Computed values

We ran DFT-r2SCAN on TiTaNb2C4 (#123) (remark: without LO-TO splitting) and found that its ω_max(Γ) is 604 cm-1.

When ScInN2 (P3m1) is calculated with DFT-PBEsol (remark: without LO-TO splitting), the ω_max(Γ) is 561 cm-1.